DFT results

When Ru on the Ge site in ordered GeSe0.25S0.75 (space group #2) (an ordered alloy, on the 2i site with 3 S neighbours at a mean 2.44 Å) is calculated with DD-RSH-CAM (remark: a charge may not be stable), the zero phonon line (hole capture at charge -1) is 1.19 eV, the relaxation energy (hole capture at charge -1) is 0.45 eV, the mean phonon energy (hole capture at charge -1) is 20 meV, the lower bound on the Huang Rhys factor (hole capture at charge -1) is 21.8, the classical barrier to nonradiative capture (hole capture at charge -1) is 0.31 eV and the emission peak if radiative (hole capture at charge -1) is 0.74 eV.
We ran r2SCAN on HSE06 geometries on interstitial Co in zinc-blende Si0.5Ge0.5 (an ordered alloy, charge 0, spin 3/2, about Td symmetry, nucleus: Si with 4 Ge at 2.41 to 2.44 Å and 1 Co at 2.44 Å, 2.44 Å from the atom with the most spin, mean of 4 alike) and found that its net spin on the atom (in its Voronoi cell) is 0.051 electrons.
When the aqueous cleavage of the Si-O bond of SiF2-O in the ring SiF2O(SiH2O)3 (a cluster model of SiO2) by H3PO4 (3 further explicit waters, etchant at 1 mol/L, associative path) is calculated with ωB97M-V/SMD//B3LYP-D4 (remark: this method missed its lab check), the Gibbs energy of the reactant complex relative to the separated reactants (25 °C) is 14.6 kJ/mol, the Gibbs energy of the first transition state relative to the separated reactants (Si-O forms, 25 °C) is 19.3 kJ/mol, the Gibbs energy of the first intermediate relative to the separated reactants (adduct, 25 °C) is 16.3 kJ/mol, the Gibbs energy of the second intermediate relative to the separated reactants (adduct, 25 °C) is 52.6 kJ/mol, the Gibbs energy of the third transition state relative to the separated reactants (Si-O breaks, 25 °C) is 58.1 kJ/mol and the Gibbs energy of the product complex relative to the separated reactants (25 °C) is 37.7 kJ/mol.
When Si3H8 adsorbed on Ru/Si-terminated CsCl-type RuSi(110) precovered with 3.1 PF3 per nm² (0.97 nm² cell) is calculated with rev-vdW-DF2 (remark: an adsorbate has partly split; it may split as it lands), the shortest bond from adsorbate Si to surface Ru is 2.43 Å, the shortest bond from adsorbate Si to surface Si is 2.89 Å, the shortest bond from adsorbate H to surface Ru is 1.72 Å, the longest Si-H bond length within the adsorbate is 1.68 Å and the longest Si-Si bond length within the adsorbate is 2.82 Å.
We ran PBEsol ΔSCF on r2SCAN+rVV10 geometries on an N atom (in a molecule with no bond to the surface; bonded to 2 C and W; one of 2 alike) of intact adsorbed W(NtBu)2(NMe2)2 on hydroxylated α-Al2O3(0001), with 15.3 bridging OH per nm² (coverage 0.73 per nm²) (remark: its lab check passed, but had no case like this) and found that its core-level N 1s binding energy (from the vacuum level of the adsorbate-free surface, calibrated to one measured line) is 402.76 eV.
When the reaction SiHCl3* → SiCl3* + H* on Si-terminated PtSi(011) (axes b < a < c) precovered with 3.8 CH2CHCH2 per nm² (1.58 nm² cell) is calculated with optB88-vdW//rev-vdW-DF2 (remark: the same calculation in rev-vdW-DF2 missed its lab check on clean surfaces' barriers; the barrier may be too high, as the path starts above the reactants' lowest state), the activation barrier from the adsorbed reactant is 0.90 eV and the energy of the transition state relative to the gas-phase reactant is 0.30 eV.
We ran rev-vdW-DF2 on the reaction Ni(CH2CHCH2)(Cp)* → Ni(cyclo[CCHCHCHCH])(CH2CHCH2)* + H* on Al-terminated NiAl(100) and found that its C-H distance in the transition state (breaking bond) is 1.54 Å, its magnitude of the transition state's imaginary frequency (rigid slab) is 1292 cm-1, its net Bader charge on the adsorbate in the transition state is -3.60 e and its zero-point correction to the forward barrier is -0.15 eV.
When the reaction Si-H* + TaCl5 → Si-Cl* + TaHCl4 (ligand's swap with surface hydrogen) on hydrogen-passivated Si(100)-2×1 surface with one H bonded to each dimer Si atom (1.18 nm² cell) is calculated with HSE06-D3(BJ)//r2SCAN+rVV10 (remark: not checked against measurements), the adsorption energy before reaction (negative if bound) is -1.00 eV, the reaction energy (from the separated reactants to the separated products) is 0.23 eV, the reaction energy (from the separated reactants to the adsorbed products, before desorption) is -0.37 eV and the desorption energy of the gaseous product is 0.60 eV.
We ran DFT-PBEsol on the band of the Si-N stretch of NH bonded to Hf and Si (one mode per cell) at the reacting site after the step N-H* + Hf(NEtMe)4 → N-Hf(NEtMe)3* + HNEtMe on α-cristobalite SiO2(101) at a coverage of 4.9 NH2 nm⁻² (1.6 nm² cell) (remark: such values missed their lab check in r2SCAN+rVV10; one of several forms of this termination; the product may have lower forms) and found that its harmonic wavenumber is 911 cm-1.
We ran rev-vdW-DF2 on the reaction CH3CH(CH3)NCHCHNC(CH3)CH3* + O* → CH3CH(CH3)NCHCNC(CH3)CH3* + OH* on Ni(111) (remark: this method missed its lab check) and found that its activation barrier from the separately adsorbed reactants is 1.02 eV.
When F on the O site complexed with Sc on the Hf site in o-hafnium(IV) oxide (space group #29) (charge +1, spin 1/2, on the O site with 3 Hf at a mean 2.10 Å, about C1 symmetry) is calculated with PBEsol on HSE06 geometries (remark: a lower, rearranged state exists; the electron may be partly the host's own), the net spin on all the F atoms is 0.00 electrons, the net spin on all the Hf atoms is -0.03 electrons, the net spin on all the O atoms is 1.04 electrons and the net spin on all the Sc atoms is -0.01 electrons.
We ran transition-state theory on r2SCAN+rVV10 on the reaction SiH2Cl* → SiH2* + Cl* (decomposition of an adsorbed fragment; the group's Cl moves to a surface Ge atom that is three or more bonds from its site, and its Si atom bonds to a surface Ge atom that is two bonds from its site) at the two atoms of one dimer (Ge-SiH2Cl and Ge-Cl) on otherwise clean Ge(001)-2×1 with in-plane strain ε∥ = +1.5% (2.64 nm² cell) (remark: this method missed its lab check on barriers; a state with two lone dangling bonds may have a lower, spin-polarized form; may be too high, as neighbouring dimers tilt alike at a saddle) and found that its log10 of the rate constant of crossing the barrier in s⁻¹ (300 °C) is 2.7, its log10 of the rate constant of crossing the barrier in s⁻¹ (400 °C) is 4.1 and its log10 of the rate constant of crossing the barrier in s⁻¹ (500 °C) is 5.1.